Calculated properties

Crystal & Symmetry & Method & Result \\
\hline
KLi4Pd3F12 & Im-3, #204 & r2SCAN & states at the Fermi level per eV per atom of its element (Pd 4d) 2.96; states at the Fermi level per eV per atom of its element (F 2p) 0.19 \\
BaPdZnIn2 & P4/nmm, #129 & r2SCAN & states at the Fermi level per eV per atom of its element (Ba 5d) 0.77; states at the Fermi level per eV per atom of its element (Pd 4d) 0.26; states at the Fermi level per eV per atom of its element (Zn 3d) 0.011; states at the Fermi level per eV per atom of its element (In 5s) 0.054; states at the Fermi level per eV per atom of its element (In 5p) 0.88 \\
Ba2Pt4Ga3Bi & P-4m2 & r2SCAN & states at the Fermi level per eV per atom of its element (Ba 5d) 0.34; states at the Fermi level per eV per atom of its element (Pt 5d) 0.25; states at the Fermi level per eV per atom of its element (Ga 4s) 0.085; states at the Fermi level per eV per atom of its element (Ga 4p) 0.39; states at the Fermi level per eV per atom of its element (Bi 6s) 0.028; states at the Fermi level per eV per atom of its element (Bi 6p) 0.46 \\
Sc4RhPt5 & C2/m, #12 & r2SCAN & states at the Fermi level per eV per atom of its element (Sc 3d) 0.37; states at the Fermi level per eV per atom of its element (Rh 4d) 0.40; states at the Fermi level per eV per atom of its element (Pt 5d) 0.18 \\
TiIrGa & P-62m & r2SCAN & states at the Fermi level per eV per atom of its element (Ti 3d) 0.24; states at the Fermi level per eV per atom of its element (Ir 5d) 0.066; states at the Fermi level per eV per atom of its element (Ga 4s) 0.007; states at the Fermi level per eV per atom of its element (Ga 4p) 0.089 \\
Th2CoSi2 & C2/m & r2SCAN & states at the Fermi level per eV per atom of its element (Th 6d) 0.77; states at the Fermi level per eV per atom of its element (Th 5f) 0.20; states at the Fermi level per eV per atom of its element (Co 3d) 0.78; states at the Fermi level per eV per atom of its element (Si 3p) 0.25 \\
CaAgSn3 & Cmmm, #65 & r2SCAN & states at the Fermi level per eV per atom of its element (Ca 3d) 0.28; states at the Fermi level per eV per atom of its element (Ag 4d) 0.054; states at the Fermi level per eV per atom of its element (Sn 5s) 0.063; states at the Fermi level per eV per atom of its element (Sn 5p) 0.29 \\
Ag2InSnTe4 & I-42m, #121 & r²SCAN+rVV10 & states at the Fermi level per eV per atom of its element (Te 5p) 0.44 \\
Ga4Bi & Imma, #74 & r2SCAN & states at the Fermi level per eV per atom of its element (Ga 4s) 0.084; states at the Fermi level per eV per atom of its element (Ga 4p) 0.22; states at the Fermi level per eV per atom of its element (Bi 6s) 0.026; states at the Fermi level per eV per atom of its element (Bi 6p) 0.46 \\
La5Ni2Ag & I4/mcm, #140 & r2SCAN & states at the Fermi level per eV per atom of its element (La 5d) 1.04; states at the Fermi level per eV per atom of its element (La 4f) 0.11; states at the Fermi level per eV per atom of its element (Ni 3d) 0.31; states at the Fermi level per eV per atom of its element (Ag 4d) 0.056 \\
ZnSiP & Cm & r²SCAN+rVV10 & states at the Fermi level per eV per atom of its element (Zn 3d) 0.002; states at the Fermi level per eV per atom of its element (Si 3p) 0.027; states at the Fermi level per eV per atom of its element (P 3p) 0.027 \\
SrMgZn & P4/nmm, #129 & r2SCAN & states at the Fermi level per eV per atom of its element (Sr 4d) 0.87; states at the Fermi level per eV per atom of its element (Zn 3d) 0.004 \\
Sr5Si2As6 & Pbam, #55 & r²SCAN+rVV10 & states at the Fermi level per eV per atom of its element (Sr 4d) 0.005; states at the Fermi level per eV per atom of its element (Si 3p) 0.001; states at the Fermi level per eV per atom of its element (As 4s) 0.00; states at the Fermi level per eV per atom of its element (As 4p) 0.034 \\
MgRuSi & P4/nmm & r2SCAN & states at the Fermi level per eV per atom of its element (Ru 4d) 0.68; states at the Fermi level per eV per atom of its element (Si 3p) 0.31 \\
LaZrGa3 & Cmcm & r2SCAN & states at the Fermi level per eV per atom of its element (La 5d) 0.74; states at the Fermi level per eV per atom of its element (La 4f) 0.056; states at the Fermi level per eV per atom of its element (Zr 4d) 0.96; states at the Fermi level per eV per atom of its element (Ga 4s) 0.010; states at the Fermi level per eV per atom of its element (Ga 4p) 0.16 \\
Ni4PtCu15 & P4/mmm, #123 & r2SCAN & states at the Fermi level per eV per atom of its element (Ni 3d) 0.72; states at the Fermi level per eV per atom of its element (Pt 5d) 0.35; states at the Fermi level per eV per atom of its element (Cu 3d) 0.21 \\
Sc2MgAl & Fm-3m, #225 & r2SCAN & states at the Fermi level per eV per atom of its element (Sc 3d) 1.00; states at the Fermi level per eV per atom of its element (Al 3p) 0.059 \\
CoNi9Cu2 & P4/mmm, #123 & r2SCAN & states at the Fermi level per eV per atom of its element (Co 3d) 1.16; states at the Fermi level per eV per atom of its element (Ni 3d) 0.83; states at the Fermi level per eV per atom of its element (Cu 3d) 0.27 \\
La2Co2SnSi & P4mm, #99 & r2SCAN & states at the Fermi level per eV per atom of its element (La 5d) 0.49; states at the Fermi level per eV per atom of its element (La 4f) 0.075; states at the Fermi level per eV per atom of its element (Co 3d) 0.67; states at the Fermi level per eV per atom of its element (Sn 5s) 0.009; states at the Fermi level per eV per atom of its element (Sn 5p) 0.27; states at the Fermi level per eV per atom of its element (Si 3p) 0.32 \\
Y3Sc2In3 & Immm & r2SCAN & states at the Fermi level per eV per atom of its element (Y 4d) 1.20; states at the Fermi level per eV per atom of its element (Sc 3d) 0.85; states at the Fermi level per eV per atom of its element (In 5s) 0.009; states at the Fermi level per eV per atom of its element (In 5p) 0.29 \\
Sc5Mg2Rh2Cu & P4/mbm & r2SCAN & states at the Fermi level per eV per atom of its element (Sc 3d) 0.99; states at the Fermi level per eV per atom of its element (Rh 4d) 0.25; states at the Fermi level per eV per atom of its element (Cu 3d) 0.093 \\
L21 ScAu2In & - & r2SCAN & states at the Fermi level per eV per atom of its element (Sc 3d) 0.85; states at the Fermi level per eV per atom of its element (Au 5d) 0.088; states at the Fermi level per eV per atom of its element (In 5s) 0.039; states at the Fermi level per eV per atom of its element (In 5p) 0.42 \\
Ta6V3Ni3C2 & Imm2, #44 & r2SCAN & states at the Fermi level per eV per atom of its element (Ta 5d) 0.66; states at the Fermi level per eV per atom of its element (V 3d) 0.91; states at the Fermi level per eV per atom of its element (Ni 3d) 0.73; states at the Fermi level per eV per atom of its element (C 2p) 0.080 \\
Sc4BSeS2 & I-4m2 & r2SCAN & states at the Fermi level per eV per atom of its element (Sc 3d) 0.40; states at the Fermi level per eV per atom of its element (B 2p) 0.15; states at the Fermi level per eV per atom of its element (Se 4p) 0.033; states at the Fermi level per eV per atom of its element (S 3p) 0.037 \\